Computed values

- zinc-blende ZnS, S-site N (NS), net spin 1 μB at charge 0 and 0 μB at charge -1: DD-r2SCAN + one-dimensional multiphonon theory with HSE06 coupling (remark: one vibration describes it poorly; from an extrapolated curve; near or past the s-wave limit, so it only shows fast capture; such values missed their lab check badly, and real capture can be far faster) direct MPE hole capture cross section at 300 K (initial charge -1) 1.5e-12 cm²